Calculated properties

amorphous InGaZnO4 of low density (4.75 g/cm³), O atom (bonded to 2 In, 1 Ga and 1 Zn; 2.68 Å from the defect) at an O vacancy (charge 0; the missing O was bonded to 1 In, 1 Ga and 2 Zn; nearest metals Zn at 2.1 Å, Ga at 2.2 Å, In at 2.3 Å, Zn at 2.4 Å and Zn at 3.0 Å) by r²SCAN (remark: such values missed their lab check; a learned potential made the glass) → C_Q (e²qQ/h) of ¹⁷O 3.58 MHz, quadrupole asymmetry parameter η 0.88
amorphous In-Ga-Zn oxide (In:Ga:Zn = 2:1:1), O atom (bonded to 3 In and 1 Zn; 2.82 Å from the defect) at an O vacancy holding two H (charge 0; as two H on metals; the missing O was bonded to 1 In, 1 Ga and 2 Zn; nearest metals In at 1.9 Å, Ga at 2.0 Å, Zn at 2.1 Å, Zn at 2.2 Å and Zn at 3.6 Å) by LAK on r²SCAN geometries (remark: such values missed their lab check; a learned potential made the glass) → C_Q (e²qQ/h) of ¹⁷O -2.02 MHz